{"formula": "BaTi3Nb4O17", "sg": "Cmcm", "xc": "HSE06", "computed Eg^dir [eV]": 3.99}
{"formula": "Sn(SeO4)2", "sg": "P-3", "xc": "HSE06", "computed Eg^dir [eV]": 4.22, "computed band gap including spin-orbit coupling [eV]": 3.99}